compound; space group; case; method; remark; result
BaSr2LaO4; Cm; -; r²SCAN; -; "electronic density of states near the Fermi level (within about 0.4 eV) 0.220 states/eV per atom; ω_max(Γ) of the simulation cell 367.6 cm⁻¹; energy of mixing ΔE_mix (reference states: Ba3LaO4 and Sr3LaO4, both in space group C2/m) 2.270 meV/atom"
Rb2YScS4; P2/m; -; HSE06; -; formation energy -1.99 eV per atom
CrNiSe2; P-31m; on the lattice of TiCrSe2; BLYP; doubtful; calculated band gap 0.00 eV
TiCoGe; P-62m; -; rVV10; -; cell volume per atom 14.1 Å³ per atom